DFT results

formula	symmetry	case	method	carbon Bader net charge at a total defect charge of +1 [e]	carbon Bader net charge at a total defect charge of -1 [e]	carbon Bader net charge at a total defect charge of -2 [e]	carbon Bader net charge at a total defect charge of -3 [e]	carbon Bader net charge at a total defect charge of -4 [e]	carbon Bader net charge at a total defect charge of -5 [e]
orthorhombic yttrium fluoride	Pnma	C incorporated on the Y sublattice	r²SCAN	2.63	1.31	0.61	0.03	-0.47	-1.06